- Sr2HfTiO6 (I4/m), (100) surface, 11.2 Å film: DFT-PBE ionization energy 6.31 eV
- silver(I,III) oxide (AgO) (P4_2/mmc), (101) surface, 5.6 Å film: DFT-PBE work function 5.55 eV
- hexagonal close-packed aluminum: DFT-PBE density of states within about 0.4 eV of the Fermi level 0.419 states/eV per atom
- Pt4Se5STe2, two-dimensional crystal: PET-MAD-S 1.6+D3(BJ) (machine-learned potential) formation energy -0.37 eV per atom